DFT results

compound & symmetry & functional & lightness in the CIE L*a*b* color space & color coordinate a* & CIELAB yellow-blue coordinate b* & C*_ab \\
\hline
Cu5Au & Cm & r2SCAN meta-GGA & 85 & 0.00 & 5 & 5 \\
MgLiGe & Pmmn & r2SCAN meta-GGA & 73 & 6 & -10 & 11 \\
Sc2Cu & Cmcm & r2SCAN meta-GGA & 76 & -3 & 7 & 7 \\
Ru3La2Si & R-3m & r2SCAN meta-GGA & 80 & 2 & 5 & 5 \\
In2Ga7 & P-31m & r2SCAN meta-GGA & 92 & -2 & -3 & 4 \\
Pt2BaP2 & I4/mmm & r2SCAN meta-GGA & 76 & -1 & 8 & 8 \\
ScS & P6_3/mmc & r2SCAN meta-GGA & 73 & 2 & 32 & 32 \\
IrCr3Hf2 & P6_3/mmc & r2SCAN meta-GGA & 80 & 0.00 & 0.00 & 1 \\
Ba2Mg2Pd & C2/c & r2SCAN meta-GGA & 79 & -1 & 6 & 6 \\
SnNi2Mg6 & Immm & r2SCAN meta-GGA & 84 & 0.00 & -1 & 1 \\
AuPt2Sc & I-4m2 & r2SCAN meta-GGA & 77 & -1 & -2 & 3 \\
GaCu3La2Ge4 & P-4m2 & r2SCAN meta-GGA & 79 & 0.00 & 1 & 1 \\